First-principles data

With r2SCAN meta-GGA, we obtain for K4Ni(N3)6·2H2O (space group P-1) an energy separation to the next valence band of the same spin of 0.00 eV.

With r2SCAN+U, we obtain for strontium magnesium nickel fluoride (SrMg2NiF8) (space group Cmmm) an energy separation to the next valence band of the same spin of 0.04 eV.

Calculations on iron palladium bromide (FePdBr4) (space group I-4) with r2SCAN+U+rVV10 yield an energy separation to the next valence band of the same spin of 0.00 eV.

With r2SCAN+rVV10, we obtain for Fr2RhO3 (space group Cmcm) an energy separation to the next valence band of the same spin of 0.28 eV.

With r2SCAN+U+rVV10, we obtain for potassium molybdenum chloride (KMoCl6) (space group Cm) an energy separation to the next valence band of the same spin of 0.31 eV.

With r2SCAN+U, we obtain for Be3 Mn4 O12 Si3 Te1 (space group P-43n) an energy separation to the next valence band of the same spin of 0.00 eV.

Calculations on Ba2 Cr1 H1 O3 (space group Immm) with r2SCAN meta-GGA yield an energy separation to the next valence band of the same spin of 0.36 eV.

Calculations on lanthanum titanium selenide (LaTiSe3) (space group Pnma) with r2SCAN meta-GGA yield an energy separation to the next valence band of the same spin of 0.00 eV.

With r2SCAN+U, we obtain for calcium titanium molybdenum oxide (Ca2TiMoO6) (space group P21/c) an energy separation to the next valence band of the same spin of 0.00 eV.

With r2SCAN+rVV10, we obtain for Cl1 I5 Np1 Rb2 (space group I4mm) an energy separation to the next valence band of the same spin of 0.00 eV.

Calculations on magnesium iron chloride (MgFe2Cl8) (space group C2/m) with r2SCAN+U+rVV10 yield an energy separation to the next valence band of the same spin of 0.00 eV.

With r2SCAN+U, we obtain for aluminum tungsten molybdenum oxide (AlW2MoO8) (space group P2/c) an energy separation to the next valence band of the same spin of 0.00 eV.

Calculations on calcium chromium niobium oxide (Ca2CrNbO6) (space group Fm-3m) with r2SCAN+U yield an energy separation to the next valence band of the same spin of 0.33 eV.

With r2SCAN+U, we obtain for cesium nickel indium fluoride (CsNiInF6) (space group Imma) an energy separation to the next valence band of the same spin of 0.06 eV.

Calculations on Ba2UO4 (space group Pbam) with r2SCAN+U yield an energy separation to the next valence band of the same spin of 0.00 eV.

With r2SCAN+U, we obtain for strontium cobalt fluoride (SrCoF4) (space group Ama2) an energy separation to the next valence band of the same spin of 0.00 eV.

With r2SCAN meta-GGA, we obtain for zinc aluminum chromium selenide (Zn2AlCr3Se8) (space group R-3m) an energy separation to the next valence band of the same spin of 0.00 eV.

With r2SCAN meta-GGA, we obtain for H1 Li2 O2 V1 (space group P-3m1) an energy separation to the next valence band of the same spin of 0.06 eV.

Calculations on K2Mn(SO4)2·2H2O (space group P-1) with r2SCAN+U yield an energy separation to the next valence band of the same spin of 0.10 eV.

Calculations on sodium rhodium plutonium sulfide (Na3Rh2PuS6) (space group C2/m) with r2SCAN meta-GGA yield an energy separation to the next valence band of the same spin of 0.36 eV.

With r2SCAN meta-GGA, we obtain for B5 Br1 Eu2 O9 (space group Pnn2) an energy separation to the next valence band of the same spin of 0.00 eV.

Calculations on strontium manganese tantalum oxide (Sr3MnTa2O9) (space group P-3m1) with r2SCAN+U yield an energy separation to the next valence band of the same spin of 0.00 eV.

Calculations on SrCo(PO4)2 (space group C2/m) with r2SCAN+U yield an energy separation to the next valence band of the same spin of 0.03 eV.

With r2SCAN meta-GGA, we obtain for lanthanum copper oxide (La2Cu2O5) (space group Pbam) an energy separation to the next valence band of the same spin of 0.00 eV.

Calculations on B2 K1 O6 U1 (space group R-3) with r2SCAN+U yield an energy separation to the next valence band of the same spin of 0.78 eV and a depth of the opposite-spin valence-band top below the VBM of 0.83 eV.

With r2SCAN+rVV10, we obtain for K4As3 (space group Cmcm) an energy separation to the next valence band of the same spin of 0.04 eV.

Calculations on lithium mercury manganese bromide (Li2HgMnBr6) (space group R3) with r2SCAN+U+rVV10 yield an energy separation to the next valence band of the same spin of 0.06 eV.

With r2SCAN meta-GGA, we obtain for K1 O8 P2 Ru1 (space group P-1) an energy separation to the next valence band of the same spin of 0.00 eV.

Calculations on magnesium titanium oxide (MgTi11O20) (space group Cm) with r2SCAN+U yield an energy separation to the next valence band of the same spin of 0.00 eV.

With r2SCAN+rVV10, we obtain for potassium scandium uranium sulfide (K2Sc2US6) (space group C2/m) an energy separation to the next valence band of the same spin of 0.00 eV.

Calculations on Tl2CuMnBr5 (space group Cmc21) with r2SCAN+U+rVV10 yield an energy separation to the next valence band of the same spin of 0.00 eV.

With r2SCAN meta-GGA, we obtain for Rb2HgNp3O12 (space group C2/m) an energy separation to the next valence band of the same spin of 0.42 eV and a depth of the opposite-spin valence-band top below the VBM of 0.37 eV.